Experimentally, TiSi2 (Fddd) has a work function of 3.95 eV. C49-titanium disilicide (131) was studied in r²SCAN+rVV10, where its electron work function equals 4.54 eV.

Rh3Sn2Ge (0001) (No. 189) was studied in r2SCAN meta-GGA, where its electron work function equals 4.54 eV.